Crystal & Symmetry & System & Theory & Result \\
\hline
Sn2Te3 & No. 12 & - & rVV10 & lattice constant a 7.527 Å; lattice constant b 4.358 Å; lattice constant c 10.19 Å; density 6.161 g/cm³; mean distance to the nearest neighbour 3.071 Å; mean distance from Te to its 3 nearest neighbours 3.098 Å \\
Mg2Cd3Se3Te2 & No. 160 & uniaxial strain ε = -1.2% along [0001] & HSE06 & lattice constant a 4.438 Å; lattice constant c 53.38 Å; density 4.804 g/cm³; mean distance to the nearest neighbour 2.655 Å; shortest distance from Te to its first shell of neighbours 2.748 Å; longest distance from Te to its first shell of neighbours 2.820 Å \\